low-density a-InGaZnO4 (ρ = 5.24 g/cm³), O atom (bonded to 1 Ga and 2 Zn; 2.36 Å from the defect) at interstitial H (charge +1; as a hydroxyl; nearest metals Zn at 2.6 Å, In at 2.6 Å, In at 2.7 Å, Zn at 2.9 Å and Zn at 3.1 Å) / LAK on r2SCAN geometries (remark: such values missed their lab check; a learned potential made the glass) / quadrupole coupling C_Q of ¹⁷O: 4.62 MHz